Simulation summary

Task: estimate the ωB97M-V/SMD//B3LYP-D4 with 12 explicit outer waters plus a DLPNO-CCSD(T) correction found without them result for TaO(OH)3(H2O)2(aq) + H⁺ + CH3O3S⁻ = Ta(CH3O3S)(OH)4(H2O)(aq) + H2O (ligand, in any protonation state: methanesulfonate) (remark: not checked against measurements, and ωB97M-V/SMD's mean absolute error on binding constants is 1.8 log units).
Answer: log_10 K (25 °C) 0.3